DFT results

Within PBEsol, harmonic, cubic ZnRu$_{2}$Si (space group Fm-3m) (element: Zn) is found to have a PBEsol rms displacement of Zn along one axis at 298 K of 0.065 Å.